Computed values

Within r2SCAN, the Ru_Ge defect in α-germanium (in its lowest form at each charge) is found to have a V_rel (q = 0) of -4.0 Å³, a slope of the defect formation energy versus biaxial strain in the (001) plane (tensile positive) for charge state 0 of 24 meV/% and a dE_f/dε (uniaxial stress ∥ [110], tensile ε > 0, q = 0) of 12 meV/%.

A nearest-neighbor P_Si–O_i pair in 4H-carborundum (in its lowest form at each charge) was studied in r2SCAN (remark: not checked against measurements), where its relaxation volume in charge state -1 with the Fermi level at the valence band maximum equals 7.4 Å³, its charge-state -1 relaxation volume, Fermi level pinned to the conduction band edge equals 7.1 Å³, its linear strain dependence of the formation energy under in-plane biaxial tension on (001), defect charge -1, Fermi level pinned at the valence band edge equals -147 meV/%, its strain derivative of the defect formation energy for uniaxial stress along [100] (tensile strain positive), charge state -1, E_F at the VBM, minimum over defect orientations equals -67 meV/% and its upper limit over orientations of the formation energy vs. tensile strain slope, uniaxial stress along [100], charge -1, Fermi energy at the valence band edge equals -43 meV/%.